WRu₂Ag (Ama2) | r2SCAN meta-GGA | formation energy per atom 0.4 eV atom⁻¹
Mo2CGe (R3m) | DFT-LDA (remark: doubtful: it includes the strain energy of another functional's geometry) | formation energy per atom -0.1 eV atom⁻¹
WC-type ruthenium monoboride | SOGGA | formation energy per atom -0.4 eV atom⁻¹
In₂S₂Se (Imm2) | PET-OMAD-S+D3(BJ) (machine-learned potential) | formation energy per atom -0.6 eV atom⁻¹